Q: What does DFT (PBEsol) give for Al₂In₂P₃As (R3m) (under biaxial strain of -1.5% in the (0001) plane)?
A: The energy relative to the unstrained cell is 5.089 meV/atom and the mean in-plane stress, positive in tension is -2.361 GPa.

Task: estimate the MACE-MPA-0 (machine-learned potential) result for CdPb₄S₃Se₂ (I4mm) (under biaxial strain of +0.75% in the (110) plane).
Answer: energy relative to the unstrained cell 1.032 meV/atom and mean in-plane stress, positive in tension 0.789 GPa

Q: What does PET-OMAD-S (machine-learned potential) give for InPd₃ (Pm3̄m) (uniaxial strain ε = +2% along [001])?
A: The energy relative to the unstrained cell is 1.135 meV/atom and the uniaxial stress, positive in tension is 1.259 GPa.

Task: estimate the PET-OMAD-S (machine-learned potential) result for 2H-carborundum (shear strain of +4.5% between the [11̄00] and [112̄0] directions).
Answer: energy relative to the unstrained cell 12.23 meV/atom and shear stress 8.318 GPa

Task: estimate the BEEF-vdW result for Ag₂CaBaAs₂ (P3̄m1) (+2% (112̄0) biaxial strain, out-of-plane dimension fixed).
Answer: energy relative to the unstrained cell 6.034 meV/atom and mean in-plane stress, positive in tension 1.824 GPa

Task: estimate the OFR2 result for KInS (P21/m) (+2% biaxial strain in the (001) plane).
Answer: energy relative to the unstrained cell 0.858 meV/atom and mean in-plane stress, positive in tension 0.544 GPa

Q: What does DFT (PBEsol) give for RbK5P2 (P3m1) (-0.75% biaxial strain in the (0001) plane)?
A: The energy relative to the unstrained cell is 0.472 meV/atom and the mean in-plane stress, positive in tension is -0.293 GPa.

Task: estimate the PET-OMAD-S (machine-learned potential) result for Hf2Si (I4/mcm) (+1.2% biaxial strain in the (001) plane).
Answer: energy relative to the unstrained cell 3.896 meV/atom and mean in-plane stress, positive in tension 2.806 GPa

Task: estimate the BEEF-vdW result for Mo2STe3 (P-3m1) (-3% biaxial strain in the (0001) plane).
Answer: energy relative to the unstrained cell 23.78 meV/atom and mean in-plane stress, positive in tension -5.249 GPa

Task: estimate the r2SCAN+D3(BJ)-ATM result for chalcostibite copper antimony disulphide (under biaxial strain of -0.8% in the (001) plane).
Answer: energy relative to the unstrained cell 0.927 meV/atom and mean in-plane stress, positive in tension -0.909 GPa

Q: What does r2SCAN+SOC give for tetra-auricupride (CuAu) (uniaxial strain ε = -2% along [100]) (remark: doubtful)?
A: The energy relative to the unstrained cell is 4.339 meV/atom.

Task: estimate the PET-OMat-S (machine-learned potential) result for calcite-type magnesium carbonate (under biaxial strain of +1.5% in the (0001) plane).
Answer: energy relative to the unstrained cell 3.777 meV/atom and mean in-plane stress, positive in tension 3.991 GPa

Task: estimate the r2SCAN+D3(BJ)-ATM result for GaInKNaF₆ (F4̄3m) (shear strain of +4.5% between the [001] and [110] directions).
Answer: energy relative to the unstrained cell 1.348 meV/atom and shear stress 0.712 GPa

Task: estimate the DFT (r2SCAN) result for In3AlO6 (P-6m2) (+1.6% uniaxial strain along [11-20]).
Answer: energy relative to the unstrained cell 1.387 meV/atom and uniaxial stress, positive in tension 2.386 GPa

Task: estimate the PET-OMat-S+D3(BJ) (machine-learned potential) result for stibnite antimony(III) sulfide (under biaxial strain of +4.5% in the (001) plane).
Answer: energy relative to the unstrained cell 16.86 meV/atom and mean in-plane stress, positive in tension 2.381 GPa

Task: estimate the MS-PBEl result for GaNiTa (F4̄3m) (under biaxial strain of +2% in the (001) plane).
Answer: energy relative to the unstrained cell 11.96 meV/atom and mean in-plane stress, positive in tension 6.149 GPa